Computed values

Calculations on triclinic Cs23Ti12O35 (P1, #1) with r2SCAN+U yield a bulk modulus B0 of 31 GPa.
Calculations on monoclinic LaNb2O6 (C2/m, #12) with DFT (r2SCAN) yield a net magnetic moment μ of 0.00 μ_B/atom.
Calculations on triclinic Li3HTeO5 (P-1, #2) with DFT (r2SCAN) yield an enthalpy of formation of -1.66 eV per atom.
Calculations on LiMnOs3 (P2/c) with DFT (r2SCAN) yield a net magnetic moment μ of 0.00 μ_B/atom.
With r2SCAN+rVV10, we obtain for CoZnPF (Pnma) (remark: the magnetic order is undecided) a highest magnetic moment on any atom of 0.89 Bohr magnetons, a spontaneous magnetization of 0.00 T, an absolute value of the spin polarization at EF of 0.00 % and an energy gain of the FM state over the most stable alternative spin configuration of -1 meV per magnetic atom.
Calculations on hexagonal Ca2NiZn2P3 (P6_3/mmc, #194) with DFT (r2SCAN) yield a crystal density of 4.08 g/cm3, a signed distance to the hull of all other phases (positive above) of 31 meV/atom, a cohesive energy (E_coh) of 3.64 eV per atom and a Fermi-level density of states of 0.25 per eV per atom.
With DFT (r2SCAN), we obtain for triclinic K2TaNb3O11 (P1, #1) a bulk modulus B0 of 142 GPa.
Calculations on Hf(CO3)2 (Pa-3) with r2SCAN+rVV10 yield a volume of 13.3 Å³/atom.
With hybrid DFT (HSE06), we obtain for monoclinic Na3Si3N5 (P2_1, #4) a calculated min. direct gap of 4.45 eV, a crystal density of 2.98 g/cm3 and a signed distance to the hull of all other phases (positive above) of 33 meV/atom.
With r2SCAN+DMFT at 600 K with a fixed double counting, paramagnetic, we obtain for cubic Co2BeSi (Fm-3m, #225) (double counting: fixed, bands: r2scan, kelvin: 600) a paramagnetic DMFT band gap of 0.0 eV, a mass enhancement m*/m from DFT+DMFT of 1.31, a Sommerfeld constant per formula unit calculated within DMFT of 3.5 mJ/(mol K²), a maximum persistent local magnetic moment along one axis in the paramagnetic state (DMFT) of 0.11 Bohr magnetons and a highest DMFT-calculated instantaneous local moment along the quantization axis of 1.26 Bohr magnetons.
Calculations on PdTiO3 (R-3) (start: r²SCAN) with DFT (r2SCAN) yield a starting DFT (r2SCAN) gap for G0W0 of 1.13 eV.
Calculations on a (0 1 1)-oriented surface of orthorhombic Li2La2Ge3 (Cmcm, #63) with DFT (r2SCAN) yield a workfunction of 3.05 eV.